First-principles data

Q: What does r²SCAN on r²SCAN+rVV10 geometries give for an N atom (in F4H3MoN2; bonded to H, N and Mo) of the adsorbed product of the step N-MoF5* + N2H4 → N-MoF4(NHNH2)* + HF (earlier: MoF6 binds at N-H and loses F as HF) on Si3N4(0001) (β phase, NH2: 6.0 nm⁻², NH: 6.0 nm⁻²) (at a coverage of 0.67/nm²) (remark: the product may have lower forms)?
A: The Bader charge on N in the ground state is -0.73 e.